a-Ga-Zn-O (cation ratio Ga:Zn = 1:2), Zn atom (bonded to 4 O; 3.89 Å from the defect) at an O vacancy (charge +2; the missing O was bonded to 1 Ga and 2 Zn; nearest metals Zn at 2.1 Å, Zn at 2.1 Å, Ga at 2.5 Å, Zn at 2.9 Å and Zn at 3.3 Å) by LAK on r2SCAN geometries (remark: such values missed their lab check; a learned potential made the glass; includes a lasting rearrangement of the glass) => quadrupole coupling C_Q of ⁶⁷Zn -26.3 MHz
a-In-Zn-O (cation ratio In:Zn = 1:5), Zn atom (bonded to 4 O; 2.05 Å from the defect) at an O vacancy with one H 4.0 Å away (charge -1; as H on metal; the missing O was bonded to 4 Zn; the metals nearest to the vacant site are In at 1.9 Å, Zn at 2.0 Å, Zn at 2.0 Å, Zn at 2.0 Å and In at 3.2 Å) by LAK on r2SCAN geometries (remark: such values missed their lab check; a learned potential made the glass; it may ionize in a larger cell; metals trap two of the electrons, and in HSE06 such forms are almost never as stable as charge +1) => quadrupole coupling C_Q of ⁶⁷Zn 17.3 MHz
a-In-Zn-O (cation ratio In:Zn = 1:2), Zn atom (with a share of the trapped electrons; neighbours O at 1.96, 1.99 and 2.02 Å; nearest metal Zn at 2.49 Å; 4.01 Å from the defect) at interstitial H (charge -1; as a hydroxyl; nearest metals Zn at 2.5 Å, Zn at 2.6 Å, Zn at 2.6 Å, In at 2.7 Å and In at 2.7 Å) by LAK on r2SCAN geometries (remark: such values missed their lab check; a learned potential made the glass; it may ionize in a larger cell; metals trap two of the electrons, and in HSE06 such forms are almost never as stable as charge +1; includes a lasting rearrangement of the glass) => quadrupole coupling C_Q of ⁶⁷Zn -14.3 MHz, field-gradient asymmetry η 0.75
a-In-Zn-O (cation ratio In:Zn = 1:3), Zn atom (bonded to 4 O at 2.00 to 2.08 Å), defect-free, melt-quenched sample 5 by r2SCAN (remark: such values missed their lab check; a learned potential made the glass) => quadrupole coupling C_Q of ⁶⁷Zn 13.0 MHz, field-gradient asymmetry η 0.87